Simulation summary

Task: estimate the PBE+D4 result for rhombohedral Hg2PBr (R3m) (+1.5% equibiaxial strain in (0001)).
Answer: N(E) within ~0.2 eV of E_F 0.120 states/eV per atom

Q: What does MACE-MPA-0 (machine-learned potential) give for orthorhombic VPt2Si3 (Pmc21)?
A: The enthalpy of formation is -0.6 eV atom⁻¹.

Task: estimate the DFT (r2SCAN) result for LuCuO2 (R-3m) (at 1.5 GPa).
Answer: electron effective mass 0.67 m_0

Experiment gives InSb (F-43m) a microindentation hardness of 225 kgf/mm², a longitudinal speed of sound of 3.4 km/s, a transverse speed of sound of 1.91 km/s (293 K) and a Debye temperature of 207 K. Experiment gives InSb (sphalerite, F-43m) a Poisson's ratio of 0.27.
Task: estimate the DFT (PBE) result for wurtzite InSb (P63mc).
Answer: single-crystal elastic constant C44 15.65 GPa, Voigt-Reuss-Hill Poisson ratio ν_VRH 0.279, theoretical Vickers hardness (H_v, empirical model) 2.870 GPa, longitudinal acoustic velocity (polycrystalline average) 3.396 km/s, polycrystalline shear wave velocity 1.879 km/s and elastic Debye temperature θ_D 187.9 K